| Crystal | Space group | Functional | Mean density of states in a window of roughly ±0.4 eV centred on EF [states/eV per atom] |
|---|---|---|---|
| tetragonal Ba2MgPd4Sb3 (barium magnesium palladium antimonide) | No. 115 | HSEsol | 0.369 |